Calculated properties

*CH3CH(CH3)OH → *CH3C(CH3)OH + *H over Mo(110); optB88-vdW//rev-vdW-DF2 (remark: the same calculation in rev-vdW-DF2 missed its lab check); activation barrier from the adsorbed reactant 0.95 eV; energy of the transition state relative to the gas-phase reactant -0.13 eV
2×1-reconstructed Si(100) with both atoms of each dimer terminated by one H apiece, reaction Si-H* + BuPO3H2 → Si-O2P(OH)Bu* + H2 (BuPO3H2 = butylphosphonic acid), 1.18 nm² slab cell, gas phase at 10 Pa; transition-state theory on r²SCAN+rVV10 (remark: this method missed its lab check on sticking probabilities); Arrhenius activation energy of the reaction from the adsorbed state (250 °C) 0.69 eV; log10 of the prefactor of the reaction from the adsorbed state in s⁻¹ (250 °C) 11.7; log10 of the rate constant of the reaction from the adsorbed state in s⁻¹ (250 °C) 5.0; log10 of the reverse rate constant in s⁻¹ (250 °C) -2.1; log10 of the reaction probability per collision (250 °C) -8.1
indium gallium zinc oxide InGaZnO4 (P2/m, #10), oxygen–hydrogen complex (O_i–H_i), Ga and Zn ordered in rows, charge -1, C1 but nearly Cs symmetry, local vibrational mode: the highest of 4 found about its light atoms, mainly a stretch of O-H; HSE06 at r²SCAN's lattice (remark: the defect has a further local mode, which wasn't calculated); harmonic wavenumber 3849 cm-1
gas-phase ion-pair dissociation e⁻ + PH(OH) → P(OH)⁺ + H⁻ + e⁻; ωB97M-V//ωB97X-D3(BJ) (remark: not checked against measurements); thermochemical threshold energy at 0 K 10.66 eV
amorphous In-Ga-Zn oxide (In:Ga:Zn = 10:1:1), O atom (bonded to 3 In at 2.01 to 2.10 Å), defect-free, quenched sample 2; DFT (r2SCAN) (remark: such values missed their lab check; a learned potential made the glass); quadrupole coupling C_Q of ¹⁷O 5.14 MHz; field-gradient asymmetry η 0.43
the gas-phase dissociative electron attachment e⁻ + CH3Br → CH2Br + H⁻; CCSD(T)//ωB97X-D3(BJ) (remark: not checked against measurements); thermochemical threshold energy at 0 K 3.54 eV
Hf(OMe)4 adsorbed on amorphous SiO2 with 2.1 OSiMe3 and 2.1 OH per nm², coverage 0.69 per nm², reacted: HfC4H13O4 (with H from the surface, on O); rev-vdW-DF2//r²SCAN+rVV10 (remark: not checked against measurements; one small patch, and a learned potential made the glass; counts from the monomer, though the vapour can be largely dimers; the surface is metastable, as it has a lower form; other products may be lower); reactive adsorption energy from the gas (negative if exothermic) -1.23 eV
otherwise hydrogen-covered Si0.75Ge0.25(001)-(2×1) surface, epitaxially strained to the Si lattice parameter (−1.0%), reaction Cl* + H* → HCl(g) (recombinative desorption) at the two atoms of one dimer (Ge-Cl and Ge-H), 2.36 nm² supercell; r²SCAN+rVV10 (remark: one random arrangement of the alloy); Cl-H distance at the transition state (a bond that the reaction forms) 1.38 Å; Ge-H distance at the transition state (a bond that the reaction breaks) 2.20 Å; Ge-Cl distance at the transition state (a bond that the reaction breaks) 2.69 Å; lower bound on the transition state's imaginary frequency 76 cm-1
gaseous GaCl(NMe3), name: chloro(trimethylamine)gallium; ωB97M-V//ωB97X-D3(BJ); Ga 4s share of the orbital emptied by vertical ionization 37 %; N 2p share of the orbital emptied by vertical ionization 19 %; Cl 3p share of the orbital emptied by vertical ionization 18 %; Ga 4p share of the orbital emptied by vertical ionization 13 %; H 1s share of the orbital emptied by vertical ionization 5 %; root-mean-square radius of the orbital emptied by vertical ionization 2.1 Å
monoclinic HfO2, hafnium-site calcium, -2 charge state, 1 × 10²⁰ defects per cm³, excluding scattering by free carriers, isotropic average; PBEsol (partly with r²SCAN force constants) + T-matrix and Boltzmann transport (remark: the same calculation in r2SCAN missed its lab check on dopants that give free carriers; the defect's scattering is probably a little low; the host's anharmonic force constants fit less well than usual); lattice thermal conductivity at 200 K 17.8 W/(m K); lattice thermal conductivity at 400 K 8.70 W/(m K); lattice thermal conductivity at 600 K 5.97 W/(m K)
aqueous oxidation of the Si-Si bond of Si(OSiH3)2(SiH3)-SiH3 (a cluster model of silicon under its native oxide) by H2O2, 3 additional explicit water molecules, 1 M etchant, stepwise oxidation; ωB97M-V/SMD//B3LYP-D4 (remark: this method missed its lab check; the change with temperature is unreliable); Gibbs energy barrier at 80 °C (largest rise from the reactants or any minimum reached first) 114.4 kJ/mol; log10 of the Eyring rate per bond in s⁻¹ (80 °C, 1 mol/L of etchant) -4.1
the gas-phase dissociative ionization e⁻ + Al(CH2SiMe3)Cl2 → Al(CH2SiMe3)Cl⁺ (rearranged) + Cl + 2 e⁻; r²SCAN-D4//ωB97X-D3(BJ) (remark: not checked against measurements); thermochemical threshold energy at 0 K 11.31 eV